First-principles data

| crystal | system | method | remark | log10 of the reaction rate per free site in s⁻¹ from the gas at 1 Torr and 100 °C | log10 of the reaction rate per free site in s⁻¹ from the gas at 1 Torr and 200 °C | log10 of the reaction rate per free site in s⁻¹ from the gas at 1 Torr and 300 °C | log10 of the reaction rate per free site in s⁻¹ from the gas at 1 Torr and 400 °C |
|---|---|---|---|---|---|---|---|
| α-cristobalite SiO2(101) with 4.9 single silanols per nm² | reaction O-Ni(C5H5)* + H2 → O-NiH* + CpH (co-reactant's ligand exchange; following O-H* + NiCp2 → O-Ni(C5H5)* + CpH; the grafted Ni is bonded to one O of the surface), 1.63 nm² cell | transition-state theory on HSE06-D3(BJ)//r2SCAN+rVV10 | r2SCAN+rVV10 missed its lab check on barriers; a spin crossing wasn't calculated; the products lie above the transition state | -14.7 | -11.0 | -8.5 | -6.8 |